Calculated properties

We ran PBEsol on a (010) slab of monoclinic In2Al2N3P (Cm) (film thickness 7.0 Å) and found that its average nearest-neighbor distance is 1.962 angstrom, its distance between the top and bottom atomic planes of the slab is 6.372 angstrom and its minimum interatomic distance is 1.793 angstrom.
When the (11-20) surface of BAlAsBi (R3m) (7.9 Å film) is calculated with PBEsol, the average nearest-neighbor distance is 2.214 angstrom, the distance between the top and bottom atomic planes of the slab is 6.574 angstrom and the minimum interatomic distance is 2.008 angstrom.
We ran PBE on the (001) surface of RhO2 (P42/mnm) (9.3 Å film) and found that its average nearest-neighbor distance is 1.919 angstrom, its distance between the top and bottom atomic planes of the slab is 7.874 angstrom and its minimum interatomic distance is 1.883 angstrom.
We ran PBEsol on the (11-20) surface of TaNbCN (R3m) (4.7 Å film) and found that its average nearest-neighbor distance is 2.129 angstrom, its distance between the top and bottom atomic planes of the slab is 3.176 angstrom and its minimum interatomic distance is 2.065 angstrom.
When a (100) slab of tetragonal WGeSi (I4mm) (film thickness 8.1 Å) is calculated with PBEsol, the average nearest-neighbor distance is 2.577 angstrom, the distance between the top and bottom atomic planes of the slab is 6.679 angstrom and the minimum interatomic distance is 2.505 angstrom.
When a (001) slab of orthorhombic TiNiSi2 (Pmmn) (film thickness 9.7 Å) is calculated with PBEsol, the average nearest-neighbor distance is 2.355 angstrom, the distance between the top and bottom atomic planes of the slab is 7.808 angstrom and the minimum interatomic distance is 2.282 angstrom.
When a two-dimensional crystal of rhombohedral B2O3 (boric oxide) (R-3c) (1L nanosheet) is calculated with r2SCAN+rVV10, the average nearest-neighbor distance is 1.366 angstrom, the z_max − z_min of the atomic positions is 0.000 angstrom and the cell parameter a is 4.372 angstrom.
We ran PBEsol on a (010) slab of monoclinic ordered PtS0.5Te0.5 (P21/m) (film thickness 3.8 Å) and found that its average nearest-neighbor distance is 2.282 angstrom, its distance between the top and bottom atomic planes of the slab is 1.788 angstrom and its minimum interatomic distance is 2.180 angstrom.
We ran PBEsol on a (010) slab of monoclinic ordered Hf0.5Zr0.5O2 (P21/m) (film thickness 5.4 Å) and found that its average nearest-neighbor distance is 2.049 angstrom, its distance between the top and bottom atomic planes of the slab is 4.592 angstrom and its minimum interatomic distance is 1.951 angstrom.
When a (010) slab of monoclinic ordered Zr0.5Ti0.5S2 (P21/m) (film thickness 5.5 Å) is calculated with PBEsol, the average nearest-neighbor distance is 2.332 angstrom, the distance between the top and bottom atomic planes of the slab is 6.475 angstrom and the minimum interatomic distance is 2.208 angstrom.
When a (110) slab of monoclinic ordered Hf0.8Zr0.2C (C2/m) (film thickness 12.3 Å) is calculated with PBEsol, the average nearest-neighbor distance is 2.199 angstrom, the distance between the top and bottom atomic planes of the slab is 11.39 angstrom and the minimum interatomic distance is 2.032 angstrom.
When a two-dimensional crystal of tetragonal SnCuO2 (P4mm) (1L nanosheet) is calculated with rVV10, the average nearest-neighbor distance is 2.036 angstrom, the z_max − z_min of the atomic positions is 1.574 angstrom and the cell parameter a is 3.847 angstrom.